Calculated properties

1. diffusion of C along the Ir(111)–α-Al₂O₃(0001) coincidence boundary, Al₂O₃ being Al-terminated, matched at 3:1 surface cells, rotated by 30°, Al2O3 strained by -1.1% and -1.1%: r2SCAN (remark: this method missed its lab check; an idealized interface; the cell's two interfaces act on each other across the thin layer) energy difference between substitutional C and the most stable state of C there 0.18 eV, ΔE(C_i) relative to the most stable C state there 0.00 eV
2. GB diffusion of C in fcc Ir, Σ9 (114)[1-10] symmetric tilt boundary: r2SCAN (remark: this method missed its lab check) energy difference between substitutional C and the most stable state of C there 1.26 eV, ΔE(C_i) relative to the most stable C state there 0.00 eV
3. C diffusion along the Σ17 (410)[001] symmetric tilt grain boundary in fcc Ag: RPBE (remark: the same calculation in r2SCAN missed its lab check) energy difference between substitutional C and the most stable state of C there 0.58 eV, ΔE(C_i) relative to the most stable C state there 0.00 eV
4. C diffusion along the coincidence interface of Ir(111) with TiN(001), matched at 16:11 surface cells, rotated by 4.3°, TiN strained by 3.6% and 0.3%: RPBE (remark: the same calculation in r2SCAN missed its lab check; an idealized interface) energy difference between substitutional C and the most stable state of C there 1.76 eV, ΔE(C_i) relative to the most stable C state there 0.00 eV